Simulation summary

At the DFT (r2SCAN) level, AgZnScF6 (P-31c) shows a m_e* of 0.59 m₀. According to hybrid DFT (HSE06), Na2BiInCl6 (R3) has a theoretical smallest direct gap of 3.89 eV, a theoretical band gap in the presence of spin-orbit coupling of 2.67 eV and a theoretical smallest same-k valence-to-conduction gap with SOC of 2.69 eV. At the r2SCAN+SOC level, Sr3In2P4 (Pnnm) shows a spin-splitting energy ΔE (VB) of 0.00 meV, a valence-band spin-splitting coefficient α of 0.00 eV Å, a spin splitting Δ_CB of 0.00 meV and a conduction-band spin-splitting coefficient α of 0.00 eV Å. According to r2SCAN+rVV10, BiPdIn2S6 (P2_1/m) has a density of states at the Fermi level with spin-orbit coupling of 0.09 per eV per atom. According to DFT (r2SCAN), CaLa2Ru (C2/m) has an interband imaginary permittivity ε″ at 3 eV of 11 and an interband imaginary permittivity ε″ at 5 eV of 5.2. At the DFT (r2SCAN) level, Ca4In3Al (P4/mmm) shows a real part of the dielectric function at 633 nm of -10 and an imaginary dielectric function ε_2(633 nm) of 13. At the DFT (r2SCAN) level, Sr2Pd2Al3 (C2/m) shows a nearest-neighbour bond length d(Pd–Al) of 2.58 Å and a nearest-neighbour bond length d(Sr–Pd) of 3.10 Å. According to DFT (r2SCAN), CaFeRhAs2 (I-4m2) has a net magnetic moment μ of 0.00 μ_B/atom. According to r2SCAN+rVV10, Rb3CaPb2Br9 (P-3m1) has an ab-plane effective electron mass of 0.46 m₀ and an electron effective mass along the c axis of 0.83 m₀. According to DFT (r2SCAN), TmAu3Al7 (R-3c) has a 400–700 nm absorption cross section per volume of a sphere in water in the small-particle limit of 9.6 μm²/μm³ and a 700–1350 nm absorption cross section per volume of a sphere in water in the small-particle limit of 3.4 μm²/μm³. At the r2SCAN+rVV10 shifted to the HSE06 gap level, Sr2LaInSe5 (Cmc21) shows a n_∞ of 2.52, an ion-clamped dielectric constant of 6.37, an optical constant n at 589 nm of 2.79, a static electronic birefringence of 0.091, a double refraction for 589 nm light of 0.131 and an optical absorption edge at 1 μm⁻¹ (direct transitions only) of 2.25 eV. At the r2SCAN+U shifted to the HSE06 gap level, K2FeGeO4 (I-4) shows an optical absorption edge at 1 μm⁻¹ (direct transitions only) of 3.83 eV, a theoretical E_onset − E_g of 1.02 eV, an optical absorption edge at 10 μm⁻¹ (direct transitions only) of 5.51 eV, a direct optical absorption coefficient α at λ = 589 nm of 0.00 per μm and a maximum theoretical PV efficiency for a 0.5-micrometer-thick absorber (direct absorption only) of 0.4 %. According to r2SCAN+U, NbW3(PO4)6 (P1) has a total spin moment (SOC included) of 4.85 μB per formula unit. At the r2SCAN shifted to the HSE06 gap level, K3NpO4(O2)2 (P2_1/c) shows a n_∞ of 1.74, an ion-clamped dielectric constant of 3.02, an optical constant n at 589 nm of 1.82, a static electronic birefringence of 0.126, a double refraction for 589 nm light of 0.120 and an optical absorption edge at 1 μm⁻¹ (direct transitions only) of 2.57 eV. At the r2SCAN+U level, Sr3LaV2O8 (Amm2) shows a m_e* of 1.90 m₀. Experimentally, Sb6O13 (Fd-3m) has a formation enthalpy of -2805.8 kJ/mol (298 K). At the DFT (r2SCAN) level, Sb6O13 (P2_1/m) shows a formation energy from the elements of -1.41 eV per atom.